First-principles data

compound	space group	method	remark	result
Ba6N2BiSb	P-6m2	RPBE	-	harmonic mean of the directional hole effective masses 0.180 m_0; E_mix (ref. Ba3NSb and Ba3NBi, both P63/mmc) 0.943 meV per atom
TiPdSi2 (titanium palladium silicide)	Pmn21	WC	doubtful: it includes the strain energy of another functional's geometry	E_form -0.6 eV/atom